compound, space group, case, method, remark, result, expt.
MnPtSb, No. 216, -, DFT-r2SCAN, -, 633 nm reflectivity contrast between light polarizations 0 points; mean interband contribution to Im ε between 800 and 2500 nm 12.3; average C_abs/V of a small sphere in water (λ = 700–1350 nm) 15.8 μm² per μm³; average C_abs/V of a small sphere in water (λ = 400–700 nm) 11.2 μm² per μm³, -
CaAl₂O₄-II, -, -, Boltzmann equation in r²SCAN, -, "ratio of coherence conductivity κc to total lattice thermal conductivity κL at 300 K (BTE with the r2SCAN functional) 30.57 %; κL anisotropy (max/min) at 300 K from the r²SCAN phonon BTE 1.15; mean relative phonon linewidth at 300 K (BTE, r2SCAN) 2.15 %", -
LaBiO₄, No. 15, -, DFT-r2SCAN, -, "lattice thermal conductivity κa at 300 K from r2SCAN BTE calculations 5.42 W/(m K); lattice thermal conductivity along the b axis at 300 K (BTE, r2SCAN) 3.72 W/(m K); c-axis lattice thermal conductivity at 300 K from the Boltzmann transport equation with r2SCAN 4.80 W/(m K); phonon mean free path at which the normalized cumulative κL reaches 0.5 (BTE with r2SCAN, T = 300 K) 28.8 nm; Tr(κL)/3 of the isotopically pure material at 300 K (BTE, r2SCAN functional) 4.38 W/(m K); r2SCAN BTE 4ph share of heat-carrying phonon scattering at T = 300 K 5.0 %", -
Y₄Ni₂InB₆, No. 166, -, DFT-r2SCAN, -, heat of formation -0.59 eV per atom, -
Bi₂O₂Te, No. 139, -, DFT-HSE06, -, calculated band gap Eg 0.30 eV, -
LaY3S6, P21/m, -, r²SCAN+rVV10, -, calculated band gap Eg 1.35 eV, -
CuAu-ordered GaAlAs2, P-4m2, temperature: 300, Boltzmann equation in r²SCAN, -, "κl,avg (300 K, phonon BTE, r2SCAN) 43.05 W/(m K); lowest directional κL at 300 K (r2SCAN, phonon BTE) 38.75 W/(m K); κL anisotropy (max/min) at 300 K from the r²SCAN phonon BTE 1.17; mean relative phonon linewidth at 300 K (r2SCAN) 0.3 %; ratio of coherence conductivity κc to total lattice thermal conductivity κL at 300 K (BTE with the r2SCAN functional) 0.07 %", "Al0.5Ga0.5As (alloy, F-43m): thermal conductivity = 11 W/(m K) (alloy)"
LiNb₂O₅, No. 1, -, r²SCANh, without LO-TO splitting, ω_max(Γ) 846 1/cm, -